Computed values

KPb2Rb3Zn2 [Pm] / HSE06 / computed Eg^dir: 0.67 eV / computed band gap with SOC: 0.48 eV / computed direct band gap with SOC: 0.77 eV
BKMgO3 [P213] / GW (G0W0 from r2SCAN) / computed Eg^dir: 8.10 eV / quasiparticle renormalization factor Z at the VBM: 0.81 / quasiparticle renormalization factor Z at the CBM: 0.88
La5O12Ta2 [C2/m] / HSE06 / computed Eg^dir: 1.69 eV
Ra2PaAmO6 [Fm-3m] / r2SCAN / computed Eg^dir: 0.80 eV / computed band gap with SOC: 0.47 eV
CrLiMnO4 [Imma] / HSE06 / computed Eg^dir: 2.75 eV
CeCuOS [P4/nmm] / HSE06 / computed Eg^dir: 2.54 eV
NSSn [P21/c] / HSE06 / computed Eg^dir: 1.99 eV / computed band gap with SOC: 1.90 eV / computed direct band gap with SOC: 1.95 eV
Br3ClI3Nb3Se [P3m1] / HSE06 / computed Eg^dir: 1.49 eV / computed band gap with SOC: 1.36 eV / computed direct band gap with SOC: 1.36 eV
lithium thioantimonite [Pna21] / HSE06 / computed Eg^dir: 3.25 eV / computed band gap with SOC: 3.11 eV / computed direct band gap with SOC: 3.22 eV
Rb2Pb(SeO3)2 [R-3m] / HSE06 / computed Eg^dir: 4.77 eV / computed band gap with SOC: 3.99 eV / computed direct band gap with SOC: 4.44 eV
Sn2ClF3 [P213] / HSE06 / computed Eg^dir: 4.56 eV / computed band gap with SOC: 4.50 eV / computed direct band gap with SOC: 4.50 eV
Cd2KP3Zn2 [R-3m] / HSE06 / computed Eg^dir: 1.06 eV / computed band gap with SOC: 1.05 eV
BiCsNa2 [Pmmn] / HSE06 / computed Eg^dir: 0.49 eV / computed band gap with SOC: 0.08 eV / computed direct band gap with SOC: 0.08 eV
As3Ga2In [Cc] / GW (G0W0 from r2SCAN) / computed Eg^dir: 1.02 eV / quasiparticle renormalization factor Z at the VBM: 0.76 / quasiparticle renormalization factor Z at the CBM: 0.78 / computed band gap with SOC: 0.92 eV / computed direct band gap with SOC: 0.92 eV
Br3CuFr [I4/mmm] / r2SCAN+rVV10 / computed Eg^dir: 0.21 eV / computed band gap with SOC: 0.17 eV / computed direct band gap with SOC: 0.21 eV
PbSe4SnSr2 [P2/m] / HSE06 / computed Eg^dir: 1.77 eV / computed band gap with SOC: 1.53 eV / computed direct band gap with SOC: 1.53 eV